crystal & theory & W$_{sep}$ [J/m²] & shortest film–substrate distance [Å] & potential step due to the interface dipole [eV] \\
\hline
film of CaCd$_2$Sb$_2$ (0001) on RaF$_2$ (111) & r2SCAN+rVV10 & 0.70 & 2.33 & 1.14 \\
film of BaZnF$_4$ (010) on ZnFe$_2$O$_4$ (110) & r2SCAN+rVV10 & 0.77 & 2.16 & -1.05 \\